Simulation summary

Q: What does HSE06 at r2SCAN's lattice give for an interstitial H atom (H_i) in hexagonal GaN (C3v-symmetric defect, net charge -1)?
A: The interatomic distance d_H–Ga from the defect H, averaged over 3 adjacent Ga atoms is 1.834 angstrom.